DFT results

Within PBEsol, the (10-10) surface of In3Sb2 (space group P-3m1) (17.0 Å film) is found to have a surface energy of 0.49 J/m².